DFT results

ZnAg2SiSe3S (Cm) | r²SCAN | shear modulus G: 19 GPa | elastic modulus: 50 GPa
PdK2F5 (P4/mmm) | r2SCAN+rVV10 | shear modulus G: 11 GPa | elastic modulus: 30 GPa
GdLi3Sb2 (P-3m1) | r²SCAN | shear modulus G: 36 GPa | elastic modulus: 85 GPa
Ni4Y3Si4 (Immm) | r²SCAN | shear modulus G: 58 GPa | elastic modulus: 150 GPa
NiGa5 (I4/mcm) | r²SCAN | shear modulus G: 52 GPa | elastic modulus: 130 GPa
WZr15Ca16O48 (P-1) | GGA-PBEsol | shear modulus G: 87 GPa | elastic modulus: 221 GPa
CdHf3C2 (P6_3/mmc) | r²SCAN | shear modulus G: 95 GPa | elastic modulus: 236 GPa
Bi3In3Pu2 (Pmmm) | r²SCAN | shear modulus G: 21 GPa | elastic modulus: 55 GPa
NiNa2SiO4 (Pc) | r2SCAN+U | shear modulus G: 17 GPa | elastic modulus: 47 GPa
AuAgSe (C2/m) | r²SCAN | shear modulus G: 14 GPa | elastic modulus: 37 GPa
Be2MgAs2 (P-3m1) | r²SCAN | shear modulus G: 53 GPa | elastic modulus: 130 GPa
La2Ni2In (Pbam) | r²SCAN | shear modulus G: 26 GPa | elastic modulus: 69 GPa
Hg2Ru2O7 (Fd-3m) | r²SCAN | shear modulus G: 83 GPa | elastic modulus: 216 GPa
Mn16Si15O45(CO3) (P1) | r2SCAN+U | shear modulus G: 44 GPa | elastic modulus: 111 GPa
Rh8Ru (I4/mmm) | r²SCAN | shear modulus G: 173 GPa | elastic modulus: 433 GPa
BaCu9Si4 (I4/mcm) | r²SCAN | shear modulus G: 77 GPa | elastic modulus: 192 GPa
Sc5Sb4Te (Immm) | r2SCAN+rVV10 | shear modulus G: 44 GPa | elastic modulus: 110 GPa
K2NiF4-type Ca2GeO4 (I4/mmm) | r²SCAN | shear modulus G: 96 GPa | elastic modulus: 239 GPa
GaPt6Tb2 (C2/m) | r²SCAN | shear modulus G: 54 GPa | elastic modulus: 148 GPa
HfSbH (P-6m2) | r²SCAN | shear modulus G: 84 GPa | elastic modulus: 203 GPa
PtYGd (Pnma) | r2SCAN+rVV10 | shear modulus G: 25 GPa | elastic modulus: 67 GPa
Ga2Fe3Mn (C2/c) | r²SCAN | shear modulus G: 63 GPa | elastic modulus: 164 GPa
NaSr7Rh8Te8O48 (C2) | r²SCAN | shear modulus G: 40 GPa | elastic modulus: 106 GPa
Ruddlesden-Popper Ba2ZrO4 (I4/mmm) | r²SCAN | shear modulus G: 59 GPa | elastic modulus: 152 GPa
Gd4CCl5 (C2/m) | r²SCAN | shear modulus G: 22 GPa | elastic modulus: 56 GPa
Mo4Nb5 (I4/mmm) | r²SCAN | shear modulus G: 80 GPa | elastic modulus: 214 GPa
InY3N (Pm-3m) | r2SCAN+rVV10 | shear modulus G: 72 GPa | elastic modulus: 171 GPa
CuSbTe (C2/m) | r2SCAN+rVV10 | shear modulus G: 20 GPa | elastic modulus: 52 GPa
La2IrGa (Amm2) | r2SCAN+rVV10 | shear modulus G: 16 GPa | elastic modulus: 43 GPa
HfNb2C3 (P-3m1) | r²SCAN | shear modulus G: 212 GPa | elastic modulus: 511 GPa
Ba2SrMoO6 (C2/m) | r²SCAN | shear modulus G: 35 GPa | elastic modulus: 96 GPa
YFeAl (Imma) | r²SCAN | shear modulus G: 54 GPa | elastic modulus: 134 GPa